Calculated properties

When Li2IrGa (F-43m) is calculated with DFT-r2SCAN, the 5d orbital population per Ir atom (occupied states) is 8.4, the mean energy of the filled iridium 5d states measured from the Fermi level is -2.26 eV, the 4s orbital population per Ga atom (occupied states) is 1.3, the mean energy of the filled gallium 4s states measured from the Fermi level is -6.94 eV, the 4p orbital population per Ga atom (occupied states) is 2.5 and the mean energy of the filled gallium 4p states measured from the Fermi level is -3.13 eV.
We ran r2SCAN+U on monoclinic AgCuCrF<sub>6</sub> (C2/c) and found that its 4d orbital population per Ag atom (occupied states) is 9.9, its centroid of the occupied Ag 4d PDOS (E<sub>VBM</sub> = 0) is -0.77 eV, its 3d orbital population per Cu atom (occupied states) is 9.1, its centroid of the occupied Cu 3d PDOS (E<sub>VBM</sub> = 0) is -4.34 eV, its 3d orbital population per Cr atom (occupied states) is 3.9 and its centroid of the occupied Cr 3d PDOS (E<sub>VBM</sub> = 0) is -2.84 eV.
We ran DFT-r2SCAN on monoclinic TiTaW<sub>3</sub> (Cm) and found that its 3d orbital population per Ti atom (occupied states) is 2.9, its mean energy of the filled titanium 3d states measured from the Fermi level is -1.51 eV, its 5d orbital population per Ta atom (occupied states) is 4.0, its mean energy of the filled tantalum 5d states measured from the Fermi level is -2.24 eV, its 5d orbital population per W atom (occupied states) is 5.0 and its mean energy of the filled tungsten 5d states measured from the Fermi level is -2.25 eV.
When orthorhombic SrPtAl (Pnma) is calculated with DFT-r2SCAN, the 5d orbital population per Pt atom (occupied states) is 9.3, the mean energy of the filled platinum 5d states measured from the Fermi level is -3.46 eV, the 3p orbital population per Al atom (occupied states) is 2.3 and the mean energy of the filled aluminum 3p states measured from the Fermi level is -2.88 eV.
When orthorhombic CdZn<sub>4</sub>Te<sub>4</sub>S (Imm2) is calculated with r2SCAN+rVV10, the 5p orbital population per Te atom (occupied states) is 5.1, the centroid of the occupied Te 5p PDOS (E<sub>VBM</sub> = 0) is -2.40 eV, the 3p orbital population per S atom (occupied states) is 5.2 and the centroid of the occupied S 3p PDOS (E<sub>VBM</sub> = 0) is -3.23 eV.
When orthorhombic V<sub>2</sub>Co<sub>3</sub>B<sub>2</sub> (Cmmm) is calculated with DFT-r2SCAN, the 3d orbital population per V atom (occupied states) is 3.9, the mean energy of the filled vanadium 3d states measured from the Fermi level is -2.73 eV, the 3d orbital population per Co atom (occupied states) is 7.7, the mean energy of the filled cobalt 3d states measured from the Fermi level is -2.85 eV, the 2p orbital population per B atom (occupied states) is 2.7 and the mean energy of the filled boron 2p states measured from the Fermi level is -5.00 eV.
When Tm3Mg2Al2 (Cmmm) is calculated with DFT-r2SCAN, the 5d orbital population per Tm atom (occupied states) is 2.4, the mean energy of the filled thulium 5d states measured from the Fermi level is -1.41 eV, the 3p orbital population per Al atom (occupied states) is 2.4 and the mean energy of the filled aluminum 3p states measured from the Fermi level is -2.50 eV.
We ran DFT-r2SCAN on Pd5InP (P4/mmm) and found that its 4d orbital population per Pd atom (occupied states) is 9.2, its mean energy of the filled palladium 4d states measured from the Fermi level is -3.22 eV, its 5s orbital population per In atom (occupied states) is 1.2, its mean energy of the filled indium 5s states measured from the Fermi level is -6.16 eV, its 5p orbital population per In atom (occupied states) is 2.0 and its mean energy of the filled indium 5p states measured from the Fermi level is -3.82 eV.